{"compound": "K3SbSe4", "space_group": "R3c", "system": "temperature: 30", "method": "r²SCAN+rVV10", "phonon thermal conductivity κph in the direction where it is highest, from the Boltzmann equation with r2SCAN at 30 K [W m⁻¹ K⁻¹]": 3.60, "mean κ_lat at 30 K with no phonon–isotope scattering (r2SCAN phonon BTE) [W m⁻¹ K⁻¹]": 3.20, "fractional four-phonon contribution to the inverse lifetime of heat-carrying phonons at 30 K from Boltzmann transport theory at the r2SCAN level [%]": 6.3, "mean free path above which phonons carry half of the heat at 30 K (Boltzmann transport, r²SCAN) [nm]": 73.6, "κph,a (30 K, r2SCAN BTE) [W m⁻¹ K⁻¹]": 2.88, "lattice thermal conductivity along the b axis at 30 K (BTE, r2SCAN) [W m⁻¹ K⁻¹]": 2.88}
{"compound": "HgCdSe2", "space_group": "P-4m2", "method": "r²SCAN+rVV10", "bulk modulus K [GPa]": 54}
{"compound": "D019 InTi3", "space_group": "P6_3/mmc", "method": "r²SCAN", "density [g/cc]": 5.97, "ΔE vs. competing phases [meV atom⁻¹]": 20, "cohesion energy [eV per atom]": 4.29, "density of states at the Fermi level [per eV per atom]": 0.68}
{"compound": "GaCa2Ge", "space_group": "Amm2", "method": "r²SCAN", "net magnetic moment μ [μ_B/atom]": 0.00}